Calculated properties

## Sr2LaNbO6 (space group C2/m)
HISS results
computed minimum direct band gap: 5.654 eV

## cubic AgAuSn intermetallic (space group F-43m, no. 216)
PET-MAD-S 1.6 (machine-learned potential) results
average volume per atom: 22.2 Å³ per atom

## rhombohedral rubidium bismuth sulfide (RbBiS<sub>2</sub>) (space group R3m, no. 160)
optB88-vdW results
average volume per atom: 29.5 Å³ per atom

## tetragonal cesium rubidium thallium chloride (Cs<sub>2</sub>RbTlCl<sub>4</sub>) (space group I4/mmm, no. 139)
HSE06 results
average volume per atom: 39.8 Å³ per atom

## hexagonal magnesium yttrium copper silicide (Mg<sub>3</sub>Y<sub>3</sub>CuSi<sub>2</sub>) (space group P-62m, no. 189)
OFR2 results
remark: doubtful: it includes the strain energy of another functional's geometry
formation energy per atom: -0.55 eV atom⁻¹

## γ-CuBr (space group F-43m), at 1 GPa
HSE06 results
computed minimum direct band gap: 2.151 eV
experiment: CuBr (F-43m) at ambient pressure: band gap 2.94 eV (298 K)

## MnIn (space group P6/mmm), -1% uniaxial strain along [11-20]
r²SCAN results
DOS within ~0.2 eV of E<sub>F</sub>: 0.492 states/eV per atom
spin polarization P close to the Fermi level: -45.56 %
largest atomic spin magnetic moment: 3.886 μ_B
strain energy per atom: 0.894 meV per atom
uniaxial stress σ (positive in tension): -1.241 GPa

## orthorhombic barium yttrium aluminum oxide (Ba<sub>2</sub>YAlO<sub>5</sub>) (space group Imma, no. 74), in the unit cell of Ba<sub>2</sub>InAlO<sub>5</sub>
SCAN0 results
computed E<sub>g</sub>: 5.59 eV

## cubic MgScCu<sub>2</sub> intermetallic (space group Fm-3m, no. 225), ε<sub>biax</sub> = +2% in the (111) plane
SevenNet-l3i5 (machine-learned potential) results
remark: without LO-TO splitting
maximum zone-center phonon frequency (no LO-TO splitting): 253 cm^-1

## rhombohedral Hg<sub>7</sub>S<sub>2</sub>Se<sub>3</sub>Te<sub>2</sub> (space group R3m, no. 160)
r²SCAN results
remark: without LO-TO splitting
maximum zone-center phonon frequency (no LO-TO splitting): 253 cm^-1

## trigonal yttrium aluminum tungsten sulfide (YAlWS<sub>6</sub>) (space group P312, no. 149)
r²SCAN results
formation energy per atom: -1.12 eV atom⁻¹

## orthorhombic BeCd<sub>4</sub>S<sub>2</sub>Se<sub>3</sub> (space group Imm2, no. 44)
PET-OMat-S (machine-learned potential) results
formation energy per atom: -0.62 eV atom⁻¹

## monoclinic Cd<sub>2</sub>Zn<sub>2</sub>Se<sub>3</sub>Te (space group Pm, no. 6)
r²SCAN results
formation energy per atom: -0.72 eV atom⁻¹

## orthorhombic Cd<sub>2</sub>HgS<sub>2</sub>Te (space group Imm2, no. 44), biaxially strained by +3% in the (010) plane, cell otherwise fixed
r²SCAN results
strain energy per atom: 17.74 meV per atom
half-trace of the in-plane stress tensor (compression negative): 3.120 GPa

## trigonal Ti<sub>4</sub>CP<sub>2</sub>N (space group P-3m1, no. 164)
LDA results
remark: doubtful: it includes the strain energy of another functional's geometry
formation energy per atom: -1.42 eV atom⁻¹

## TaRhNiLi (space group I-4m2)
HSE06 results
formation energy per atom: -0.35 eV atom⁻¹

## trigonal ZrHfS<sub>3</sub>Te (space group P3m1, no. 156), ε<sub>biax</sub> = -0.5% in the (0001) plane
r2SCAN+rVV10 results
out-of-plane strain ε<sub>⊥</sub> for the (0001) orientation: 0.318 %

## tetragonal strontium cobalt gold carbide (Sr<sub>2</sub>CoAuC) (space group P4/mmm, no. 123)
r²SCAN results
remark: without LO-TO splitting
maximum zone-center phonon frequency (no LO-TO splitting): 695 cm^-1

## gamma-nitrate of potash, ε<sub>biax</sub> = +1% in the (10-10) plane
r2SCAN+D3(BJ) results
computed E<sub>g</sub>: 3.52 eV

## orthorhombic ordered Mg<sub>0.75</sub>Zn<sub>0.25</sub>O (space group Pmm2, no. 25)
PBEsol results
remark: without LO-TO splitting
maximum zone-center phonon frequency (no LO-TO splitting): 549 cm^-1

## 2H-TaSe2 (space group P63/mmc), +1.6% uniaxial strain along [1-100]
rev-vdW-DF2 results
minimum optical phonon frequency ω<sub>min</sub> at the Γ point (imaginary modes negative): 14.47 cm^-1

## hexagonal chromium gallium boride (Cr<sub>2</sub>GaB) (space group P6<sub>3</sub>/mmc, no. 194)
PET-OMat-S (machine-learned potential) results
formation energy per atom: -0.09 eV atom⁻¹

## trigonal AlBN<sub>2</sub> (space group P3m1, no. 156)
HSE06 results
computed minimum direct band gap: 6.482 eV

## CuInSTe (space group I212121)
OFR2 results
average volume per atom: 25.0 Å³ per atom